At the r2SCAN+rVV10 level, triclinic NaMgAl6Te10 [P1] shows a K0 of 22 GPa. According to r2SCAN+U, monoclinic Cu2Mn3O8 [C2/m] has a K0 of 159 GPa.